DFT results

r²SCAN run on LaRuSi [P4/nmm, #129] finished: ħω_p (intraband, unscreened) = 3.49 eV, minimum unscreened plasma energy over polarizations = 3.27 eV, lowest bulk plasmon energy = 8.35 eV, solar absorptivity of the opaque material = 52 %, T_lum (film thickness 10 nm) = 27 %, width of the hyperbolic region = 0.00 eV
r²SCAN run on CuCdF6 [R-3] finished: Fermi-level DOS projected onto Cu 3d orbitals (per eV per Cu atom) = 0.48, Fermi-level DOS projected onto Cd 4d orbitals (per eV per Cd atom) = 0.061, Fermi-level DOS projected onto F 2p orbitals (per eV per F atom) = 0.18
r²SCAN run on Dy3NiGaSe7 [P63, #173] finished: basal-plane hole effective mass = 1.8 mₑ, c-axis hole effective mass = 4.6 mₑ
r²SCAN run on Ca4Au9Al13 [P-6m2, #187] finished: σ_abs/V for a small spherical nanoparticle in water at λ = 400–700 nm = 21 μm²/μm³, σ_abs/V for a small spherical nanoparticle in water at λ = 700–1350 nm = 3.6 μm²/μm³
r²SCAN run on La2CoCu3Ge4 [P-4m2, #115] finished: V/N = 18.0 Å³ per atom
r2SCAN+U run on Ce6PuO12 [R-3, #148] finished: V/N = 15.6 Å³ per atom
r²SCAN run on MgAg4 [I4/m, #87] finished: reflectance at 450 nm = 59 %, reflectance at 550 nm = 92 %, reflectance at 633 nm = 95 %, reflectance at 650 nm = 95 %
r²SCAN run on Ba2InGa4Al3 [P-4m2, #115] finished: elastic shear modulus = 35.6 GPa, modulus of elasticity = 87.3 GPa, transverse contraction ratio = 0.23, density = 5.29 g/cm3, bulk modulus = 53.3 GPa, elastic anisotropy (universal index) = 0.09
r²SCAN run on Zr2IrPt3Si4 [P-4m2, #115] finished: interband ε2 at 0.5 eV = 10, interband ε2 at 0.75 eV = 18, interband ε2 at 1 eV = 21, interband ε2 at 1.25 eV = 22, interband ε2 at 1.5 eV = 24, interband ε2 at 2 eV = 24
HSE run on NaSn2F5 [P42/nbc, #133] finished: computed Eg = 4.47 eV
r²SCAN run on Sr3ScIn4 [P4/mmm] finished: interband ε2 at 3 eV = 7.9, interband ε2 at 5 eV = 4.8
r²SCAN run on Ta6NiGa2 [P-62m, #189] finished: K0 = 208 GPa
r2SCAN+U run on Rb2Cu(H2P2O7)2·2H2O [P-1, #2] finished: V/N = 12.2 Å³ per atom
HSE run on NbVO5 [P4/nmm] finished: computed Eg = 3.08 eV
r²SCAN run on Ca3AtO6 [R-3, #148] finished: formation energy from the elements = -2.19 eV per atom
r2SCAN+U run on Na2NpPuCl8 [P2/m] finished: avg. Bader charge (Na) = 0.89 e, avg. Bader charge (Np) = 2.13 e, avg. Bader charge (Pu) = 2.08 e, avg. Bader charge (Cl) = -0.75 e